Simulation summary

formula & case & functional & remark & quadrupole coupling C_Q of ¹⁷O [MHz] & field-gradient asymmetry η \\
\hline
low-density a-InGaZnO$_4$ (ρ = 4.75 g/cm³) & O atom (bonded to 2 In and 2 Zn; 2.37 Å from the defect) at an O vacancy holding one H (charge -1; as H on metal; the missing O was bonded to 1 In and 3 Zn; nearest metals Zn at 1.7 Å, In at 2.0 Å, Zn at 2.3 Å, Zn at 3.1 Å and Zn at 3.2 Å) & r²SCAN & such values missed their lab check; a learned potential made the glass; it may ionize in a larger cell; metals trap two of the electrons, and in HSE06 such forms are almost never as stable as charge +1 & -2.11 & 0.64 \\